compound, case, method, remark, shortest bond from adsorbate Cl to surface Ti [Å]
"HfCp2Cl2 adsorbed on TiN(111), with a full layer of O in the places of the next N", "not dissociated, surface concentration 1.08E14 cm-2", vdW-DF2, an idealized termination; a bond of the surface opens, 2.44